At the HISS level, the ordered AlP0.25As0.75 (11-20) surface (P3m1) (9.9 Å film) shows an ionization potential (IP) of 6.3 eV.
According to HLE17, the Al2NP (1 1 0) surface (Pmc2_1) (12.0 Å film) has an ionization potential (IP) of 6.4 eV.
At the HISS+SOC level, a (100)-cut slab of SrTiN2 (about 10 Å thick) shows an ionization potential (IP) of 4.3 eV.
According to MVS, the (111) surface of Cs2ThI6 (Fm-3m) (13.7 Å film) has an ionization potential (IP) of 6.5 eV.
According to vdW-DF2, the (11-20) surface of Pb3Sn2STe4 (R3m) (6.7 Å film) has an ionization potential (IP) of 4.9 eV.
According to LDA, Cd substituting for Hg in a sheet of HgI2 (1 in 8) has an ionization potential (IP) of 6.6 eV.
At the GGA-PBEsol level, the CsClF2 (0 1 0) surface (C2/m) (12.1 Å film) shows an ionization potential (IP) of 6.1 eV.
According to HSEsol, a freestanding sheet of Th2S2SeH2 (R-3m) (1 layer) has an ionization potential (IP) of 7.9 eV.
According to HISS, the KPbP (11-20) surface (P6_3mc) (8.3 Å film) has an ionization potential (IP) of 3.5 eV.
At the r2SCAN+D3(BJ) level, a freestanding sheet of YInSe3 (R3m) (1 layer) (remark: doubtful) shows an ionization potential (IP) of 5.1 eV.
According to HSE12, the ordered Mg0.4Zn0.6S0.8Se0.2 (1 0 0) surface (I-4m2) (5.8 Å film) has an ionization potential (IP) of 6.6 eV.
According to GGA-PBEsol, the CaCuSb (11-20) surface (P6_3/mmc) (4.4 Å film) has an ionization potential (IP) of 4.1 eV.
According to GGA-PBEsol, a freestanding sheet of AlPSiS (remark: doubtful) has an ionization potential (IP) of 6.3 eV.
At the r2SCAN+D3(BJ) level, the (100) surface of alpha-V2O5 (Pmmn) (7.1 Å film) shows an ionization potential (IP) of 7.9 eV.
According to GGA-PBEsol, a (1 0 1)-oriented surface of Ca3Al2O6 (tricalcium aluminate) (I4/mmm) (10.8 Å film) has an ionization potential (IP) of 4.9 eV.
At the TASK level, the CsRbTe3 (1 1 0) surface (Cmc2_1) (20.5 Å film) shows an ionization potential (IP) of 3.9 eV.
At the AM05 level, the ordered Mg0.5Cd0.5S0.5Te0.5 (11-20) surface (R3m) (6.5 Å film) shows an ionization potential (IP) of 5.4 eV.
According to HSE12, a (1 0 0)-oriented surface of NaNiO2 (sodium nickel oxide) (Pmmn) (5.6 Å film) (remark: doubtful: this k-mesh is coarse for a metal) has an ionization potential (IP) of 5.3 eV.
According to HSE, a (010)-cut slab of Ag2AlF5 (about 14 Å thick (on the ordered crystal's own axes), with Br for the outermost F) has an ionization potential (IP) of 7.3 eV.
According to LDA, the (010) surface of Zn3Se2Te (Cc) (18.4 Å film) has an ionization potential (IP) of 5.5 eV.
According to LDA, the SC16 gallium arsenide (0 0 1) surface (Pa-3) (3.5 Å film) has an ionization potential (IP) of 5.7 eV. In experiments on GaAs (F-43m), the ionisation energy is 5.4 eV ((001) face, c(2x8) reconstruction, corrected value, ultraviolet photoemission).
At the r2SCAN+D3(BJ) level, a sheet of BiSBr (P21/m) (1 layer) shows an ionization potential (IP) of 6.8 eV.
According to r²SCAN, Br incorporated on the I sublattice (Br_I) in a sheet of CdI2 (cadmium iodide) (1 in 24) has an ionization potential (IP) of 6.7 eV.
According to r2SCAN+rVV10, a freestanding sheet of GeI2 (germanium diiodide) (R-3m) (3 layers) has an ionization potential (IP) of 5.9 eV.